First-principles data

quartz (SiO2) (space group P3_221, trigonal), aluminum–aluminum complex (Al_Si–Al_Si), charge -1, spin 1/2, about C1 symmetry, nucleus: O with 2 Al at 1.81 to 1.82 Å, with the most spin
functional: PBEsol on HSE06 geometries
¹⁷O A_iso: -23.0 MHz
uniaxial hyperfine constant b of the oxygen-17 nucleus (A∥ = a + 2b): -100 MHz
¹⁷O CQ: -11.2 MHz
N↑ − N↓ in the atom's Voronoi cell: 0.686 electrons